Simulation summary

Crystal & System & Functional & Remark & Result \\
\hline
gaseous Sn(OEt) & name: ethoxotin & G0W0@ωB97X-D3(BJ)//ωB97X-D3(BJ) & not checked against measurements & ionization energy of occupied level 13, counted from the highest, degenerate levels grouped 23.8 eV; ionization energy of occupied level 14, counted from the highest, degenerate levels grouped 29.9 eV \\
gaseous Co(NMe2)2 & name: bis(dimethylamido)cobalt & G0W0@ωB97X-D3(BJ)//ωB97X-D3(BJ) & not checked against measurements & ionization energy of occupied level 13, counted from the highest, degenerate levels grouped 12.8 eV; ionization energy of occupied level 14, counted from the highest, degenerate levels grouped 12.8 eV; ionization energy of occupied level 15, counted from the highest, degenerate levels grouped 13.0 eV; ionization energy of occupied level 16, counted from the highest, degenerate levels grouped 13.4 eV; ionization energy of occupied level 17, counted from the highest, degenerate levels grouped 13.5 eV; ionization energy of occupied level 18, counted from the highest, degenerate levels grouped 14.7 eV \\
gaseous LaCl3(NMe3) & name: trichloro(trimethylamine)lanthanum & G0W0@ωB97X-D3(BJ)//ωB97X-D3(BJ) & not checked against measurements & ionization energy of occupied level 13, counted from the highest, degenerate levels grouped 22.8 eV; ionization energy of occupied level 14, counted from the highest, degenerate levels grouped 23.3 eV; ionization energy of occupied level 15, counted from the highest, degenerate levels grouped 24.3 eV; ionization energy of occupied level 16, counted from the highest, degenerate levels grouped 26.3 eV; ionization energy of occupied level 17, counted from the highest, degenerate levels grouped 26.7 eV; ionization energy of occupied level 18, counted from the highest, degenerate levels grouped 30.2 eV \\
gaseous BMe2(StBu) & name: (tert-butanethiolato)dimethylborane & G0W0@ωB97X-D3(BJ)//ωB97X-D3(BJ) & - & ionization energy of occupied level 13, counted from the highest, degenerate levels grouped 18.2 eV \\
gaseous MoOCl(OMe) & name: chloro(methoxo)oxomolybdenum & G0W0@ωB97X-D3(BJ)//ωB97X-D3(BJ) & not checked against measurements & ionization energy of occupied level 13, counted from the highest, degenerate levels grouped 16.7 eV; ionization energy of occupied level 14, counted from the highest, degenerate levels grouped 22.8 eV; ionization energy of occupied level 15, counted from the highest, degenerate levels grouped 24.2 eV; ionization energy of occupied level 16, counted from the highest, degenerate levels grouped 28.1 eV; ionization energy of occupied level 17, counted from the highest, degenerate levels grouped 31.2 eV \\
gaseous AuMe(PMe3) & name: methyl(trimethylphosphine)gold & G0W0@ωB97X-D3(BJ)//ωB97X-D3(BJ) & not checked against measurements & ionization energy of occupied level 13, counted from the highest, degenerate levels grouped 20.3 eV; ionization energy of occupied level 14, counted from the highest, degenerate levels grouped 23.1 eV; ionization energy of occupied level 15, counted from the highest, degenerate levels grouped 25.0 eV \\
gaseous Ni(CO)3(NCMe) & name: (acetonitrile)tricarbonylnickel & G0W0@ωB97X-D3(BJ)//ωB97X-D3(BJ) & not checked against measurements & ionization energy of occupied level 13, counted from the highest, degenerate levels grouped 29.6 eV; ionization energy of occupied level 14, counted from the highest, degenerate levels grouped 34.2 eV \\
gaseous CuCl2 & name: copper dichloride & G0W0@ωB97X-D3(BJ)//ωB97X-D3(BJ) & not checked against measurements & ionization energy of occupied level 13, counted from the highest, degenerate levels grouped 14.9 eV; ionization energy of occupied level 14, counted from the highest, degenerate levels grouped 15.5 eV; ionization energy of occupied level 15, counted from the highest, degenerate levels grouped 15.6 eV; ionization energy of occupied level 16, counted from the highest, degenerate levels grouped 15.8 eV; ionization energy of occupied level 17, counted from the highest, degenerate levels grouped 24.9 eV; ionization energy of occupied level 18, counted from the highest, degenerate levels grouped 25.1 eV \\